Computed values

1. amorphous Al2O3 on amorphous In3GaZn2O8, Al atom (bonded to 4 O at 1.74 to 1.76 Å; 4.3 Å into the amorphous Al2O3 from the interface) in a stack: HSE06 ΔSCF (remark: atoms' shifts narrowly missed their lab check; one small model of the interface; the frozen core made Al's shifts 12% off in test molecules) Al 2p core-electron binding energy shift (ΔCEBE), with the a-Al₂O₃ interior average set to zero -0.52 eV
2. In-Ga-Zn oxide (amorphous, 1:1:2 metal atomic ratio), Zn atom (bonded to 4 O at 1.90 to 2.09 Å), defect-free quenched configuration #5: LAK on r²SCAN geometries (remark: such values missed their lab check; a learned potential made the glass) nuclear quadrupole coupling constant C_Q of ⁶⁷Zn 23.2 MHz
3. an O vacancy near the interface of amorphous Al2O3 on amorphous InGaZnO4, 1.6 Å into the amorphous InGaZnO4 from interface 2, total charge +1, reaction: H in the O vacancy → the vacancy + H on a nearby anion: HSE06 + transition-state theory with a kT/h prefactor (remark: one path at one site in one model; the products have a lower arrangement; not checked against measurements) log10 kr (s⁻¹, ZPE-corrected, T = 125 °C) 2.8, log10 kr (s⁻¹, ZPE-corrected, T = 400 °C) 7.1
4. one chromium atom on an unsupported 1H-phase MoTe₂ monolayer with one tellurium vacancy on the upper side, adatom arriving from the upper side, at its relaxed position: r²SCAN+rVV10 (remark: this method missed its lab check) z coordinate relative to the sheet's mid-plane 1.88 Å
5. pyridine adsorbed on bare Ge(100), with buckled dimers (p(2×2)), molecularly adsorbed at 0.78 per nm²: ωB97M-V//r²SCAN+rVV10 (remark: the same calculation in r2SCAN+rVV10 missed its lab check) Ead (negative values indicate attraction to the surface) -1.59 eV
6. gaseous WFCl3, name: trichlorofluorotungsten: B2GP-PLYP-D3(BJ)//ωB97X-D3(BJ) (remark: the singlet is spin-contaminated, so the true gap is probably about twice this) triplet-to-singlet electronic energy change 0.33 eV
7. monocation [Co(C₂H₃O₃)(H₂O)₄]⁺ in water solution, octahedral, quartet, ligand bound by 1 alcohol OH and 1 carboxyl O, protonated at coordinated alcohol O; ligand, in any protonation state: glycolate: ωB97M-V/SMD//B3LYP-D4 with no outer waters WBI(Co–O_carboxyl) 0.21, Wiberg bond order from Co to the ligand's alcohol OH 0.14, lowest Co–OH2 Wiberg bond index 0.15, greatest Co–Ow Wiberg index among the water ligands 0.16
8. hydroxylated monoclinic HfO2(-111), with 2.3 terminal OH and 2.3 bridging OH per nm², band of the torsion of CH3 bonded to N (mixed with the skeletal bend at Si bonded to two C, N and O; the higher in wavenumber of 2 such; one mode per cell) at the reacting site after the step O-H* + SiMe2(NMe2)2 → O-SiMe2(NMe2)* + HNMe2, 1.3 nm² cell: r²SCAN+rVV10 (remark: the product may have lower forms) portion of the band attributable to the stated motion 65 %